## orthorhombic barium tin telluride (BaSn4Te5) [Immm]
r2SCAN+rVV10 shifted to the HSE06 gap results
real part of the refractive index for E ∥ a at 589 nm: 4.09
refractive index for 589 nm light polarised parallel to the b-axis: 3.91
refractive index for 589 nm light polarised parallel to the c-axis: 4.62

## orthorhombic ytterbium actinium sulfide (YbAcS3) [Cmcm]
r2SCAN shifted to the HSE06 gap results
real part of the refractive index for E ∥ a at 589 nm: 2.85
refractive index for 589 nm light polarised parallel to the b-axis: 3.81
refractive index for 589 nm light polarised parallel to the c-axis: 3.02

## triclinic Pr5C2Br8 [P-1]
r2SCAN+rVV10 shifted to the HSE06 gap results
589 nm refractive index along an indicatrix axis inclined at 37° to b: 0.87
refractive index for 589 nm light polarised at an angle of 30° to the a-axis: 2.81
index of refraction at 589 nm for light polarized 28° from the c-axis: 2.97

## monoclinic potassium lithium molybdenum chloride (KLiMoCl6) [Cc]
r2SCAN+U+rVV10 shifted to the HSE06 gap results
refractive index for 589 nm light polarised at an angle of 32° to the a-axis: 1.89
refractive index for 589 nm light polarised parallel to the b-axis: 1.91
index of refraction at 589 nm for light polarized 32° from the c-axis: 1.97

## monoclinic K2Tm(CO3)(PO4) [P2_1/m]
r2SCAN shifted to the HSE06 gap results
refractive index for 589 nm light polarised parallel to the b-axis: 1.50
refractive index for 589 nm light polarised at an angle of 13° to the a-axis: 1.55
index of refraction at 589 nm for light polarized 13° from the c-axis: 1.57

## trigonal barium manganese technetium oxide (BaMnTcO6) [P312]
r2SCAN+U shifted to the HSE06 gap results
index of refraction at 589 nm for light polarized perpendicular to the c-axis: 2.72
refractive index for 589 nm light polarised parallel to the c-axis: 2.36

## triclinic MnP4O11 [P-1]
r2SCAN+U shifted to the HSE06 gap results
589 nm refractive index along an indicatrix axis inclined at 43° to b: 1.59
index of refraction at 589 nm for light polarized 15° from the c-axis: 1.59
refractive index for 589 nm light polarised at an angle of 57° to the a-axis: 1.61

## K4FeP2S8 [P-1]
r2SCAN+rVV10 shifted to the HSE06 gap results
refractive index for 589 nm light polarised at an angle of 27° to the a-axis: 1.96
589 nm refractive index along an indicatrix axis inclined at 39° to b: 2.01
index of refraction at 589 nm for light polarized 42° from the c-axis: 2.18

## trigonal potassium strontium chromium chloride (KSrCrCl6) [P-31c]
r2SCAN+U+rVV10 shifted to the HSE06 gap results
index of refraction at 589 nm for light polarized perpendicular to the c-axis: 1.74
refractive index for 589 nm light polarised parallel to the c-axis: 1.72

## orthorhombic CrPSe3 [Pnma]
r2SCAN+rVV10 shifted to the HSE06 gap results
real part of the refractive index for E ∥ a at 589 nm: 3.45
refractive index for 589 nm light polarised parallel to the b-axis: 3.97
refractive index for 589 nm light polarised parallel to the c-axis: 3.70

## orthorhombic rubidium lithium hafnium selenide (RbLiHfSe3) [Cmcm]
r2SCAN+rVV10 shifted to the HSE06 gap results
real part of the refractive index for E ∥ a at 589 nm: 3.25
refractive index for 589 nm light polarised parallel to the b-axis: 2.55
refractive index for 589 nm light polarised parallel to the c-axis: 2.94

## tetragonal bismuth indium tin oxide (BiInSnO6) [P4_2nm]
r2SCAN shifted to the HSE06 gap results
index of refraction at 589 nm for light polarized perpendicular to the c-axis: 2.45
refractive index for 589 nm light polarised parallel to the c-axis: 2.33

## monoclinic rubidium sodium protactinium sulfide (Rb2NaPaS4) [P2/m]
r2SCAN+rVV10 shifted to the HSE06 gap results
index of refraction at 589 nm for light polarized 52° from the c-axis: 2.09
refractive index for 589 nm light polarised parallel to the b-axis: 2.29
refractive index for 589 nm light polarised at an angle of 35° to the a-axis: 2.34

## monoclinic Sn3GeO5 [P2_1]
r2SCAN shifted to the HSE06 gap results
refractive index for 589 nm light polarised parallel to the b-axis: 2.46
index of refraction at 589 nm for light polarized 7° from the c-axis: 2.49
index of refraction at 589 nm approximately perpendicular to the bc-plane: 2.53

## monoclinic C11H15CrN2O10 [C2/c]
r2SCAN+rVV10 shifted to the HSE06 gap results
589 nm index of refraction with vibration direction nearly normal to (001): 1.52
refractive index for 589 nm light polarised at an angle of 8° to the a-axis: 1.70
refractive index for 589 nm light polarised parallel to the b-axis: 2.00

## monoclinic potassium neptunium bromide (K3NpBr6) [P2_1/c]
r2SCAN+rVV10 shifted to the HSE06 gap results
refractive index for 589 nm light polarised at an angle of 23° to the a-axis: 1.69
index of refraction at 589 nm for light polarized 56° from the c-axis: 1.70
refractive index for 589 nm light polarised parallel to the b-axis: 1.71

## tetragonal CaCu2SiSe4 [I-42m]
r2SCAN shifted to the HSE06 gap results
index of refraction at 589 nm for light polarized perpendicular to the c-axis: 2.77
refractive index for 589 nm light polarised parallel to the c-axis: 2.70

## Na2AgNbSe4 [I-42m]
r2SCAN shifted to the HSE06 gap results
index of refraction at 589 nm for light polarized perpendicular to the c-axis: 3.52
refractive index for 589 nm light polarised parallel to the c-axis: 3.29

## orthorhombic Gd2SiO4Te [Pbcm]
r2SCAN shifted to the HSE06 gap results
real part of the refractive index for E ∥ a at 589 nm: 2.44
refractive index for 589 nm light polarised parallel to the b-axis: 2.45
refractive index for 589 nm light polarised parallel to the c-axis: 2.37

## Ca3Zr2O7 [Cmcm]
r2SCAN shifted to the HSE06 gap results
real part of the refractive index for E ∥ a at 589 nm: 2.00
refractive index for 589 nm light polarised parallel to the b-axis: 1.98
refractive index for 589 nm light polarised parallel to the c-axis: 1.95

## monoclinic thallium yttrium bismuth sulfide (Tl3YBi2S6) [C2/m]
r2SCAN+rVV10 shifted to the HSE06 gap results
refractive index for 589 nm light polarised parallel to the b-axis: 3.78
index of refraction at 589 nm for light polarized 54° from the c-axis: 3.78
refractive index for 589 nm light polarised at an angle of 36° to the a-axis: 3.81

## ZnNiGaO4 [C2/c]
r2SCAN+U shifted to the HSE06 gap results
index of refraction at 589 nm approximately perpendicular to the bc-plane: 2.56
refractive index for 589 nm light polarised parallel to the b-axis: 2.59
index of refraction at 589 nm for light polarized 7° from the c-axis: 2.75

## triclinic K9Sm3Si12O32F2 [P-1]
r2SCAN shifted to the HSE06 gap results
589 nm refractive index along an indicatrix axis inclined at 25° to b: 1.56
index of refraction at 589 nm for light polarized 23° from the c-axis: 1.56
refractive index for 589 nm light polarised at an angle of 24° to the a-axis: 1.57

## tetragonal GdBi3O4Br4 [P4mm]
r2SCAN+rVV10 shifted to the HSE06 gap results
index of refraction at 589 nm for light polarized perpendicular to the c-axis: 2.52
refractive index for 589 nm light polarised parallel to the c-axis: 2.33